crystal & system & method & remark & result \\
\hline
clean TiN (100) facet & reaction [C4H7O]* + MoO2Cl2 → Cl* + [C4H7O]MoO2Cl* at a full inhibitor layer of butanal (bound by butanal → C4H7O* + ½ H2; 5.6 per nm²), 1.78 nm² supercell, gas pressure 10 Pa & transition-state theory on rev-vdW-DF2//r²SCAN+rVV10 & not checked against measurements; from a constrained structure, not a true saddle; its electronic state is in doubt; the top may be a constrained point on the way into the layer; with estimated vibrations & log10 k$_{fwd}$ (k$_{fwd}$ in s⁻¹, adsorbed reactant) at 400 °C 2.2 \\
F-terminated amorphous HfO$_{2}$ (6.7 F nm⁻²) & reaction HfCp(NMe2)3 → Hf(C5H5)(NMe2)2* + NMe2* (HfCp(NMe2)3 = (cyclopentadienyl)tris(dimethylamido)hafnium), 1.19 nm² supercell, gas pressure 10 Pa & transition-state theory on optB88-vdW//r²SCAN+rVV10 & r2SCAN+rVV10 missed its lab check on sticking probabilities; a higher saddle may lie on the way; no saddle was found; one patch of a glass that a learned potential made; the slab has a lower form & base-10 logarithm of the per-site forward rate in s⁻¹ at 250 °C, assuming no reverse reaction 4.1 \\
clean tungsten (110) surface & bis(ethylcyclopentadienyl)ruthenium adsorbed on a full inhibitor layer of butanethiol (bound by BuSH → C4H9S* + ½ H2; 6.1 per nm²), less one molecule per cell,, surface cell area 1.48 nm² & optB88-vdW//r²SCAN+rVV10 & not checked against measurements; the reference layer relaxed to a lower form & ΔE$_{ads}$ for the molecularly adsorbed state (negative = stable) -0.79 eV \\
non-crystalline SiO$_{2}$ with 4.1 surface OH groups per square nanometer & reaction O-[C3H9Si]* + Ir(MeCp)(chd) → O-Ir(chd)* + [C3H9Si]MeCp (Ir(MeCp)(chd) = (1,3-cyclohexadiene)(methylcyclopentadienyl)iridium) at a full inhibitor layer of (dimethylamino)trimethylsilane (bound by SiMe3(NMe2) + H* → SiC3H9* + C2H7N; 2.8 per nm²), 1.45 nm² supercell, gas pressure 10 Pa & transition-state theory on HSE06-D3(BJ)//r²SCAN+rVV10 & not checked against measurements; from a constrained structure, not a true saddle; one patch of a glass that a learned potential made; the slab has a lower form; with estimated vibrations & log10 k$_{fwd}$ (k$_{fwd}$ in s⁻¹, adsorbed reactant) at 250 °C -31.9 \\